DFT results

Calculations on oxygen vacancy with 2 incorporated chlorine atoms near the interface of amorphous Al2O3 on amorphous InGaZnO4 (0.6 Å into the a-Al2O3 from interface 1) with TASK (remark: one site in one model; one charge is only metastable; the glass itself may hold the carrier; its depth differs with its charge; the same calculation in HSE06 missed its lab check) yield a transition level above valence band of amorphous InGaZnO4 (+2/+1) of -0.16 eV and a transition level above valence band of amorphous InGaZnO4 (+2/0) of -0.29 eV.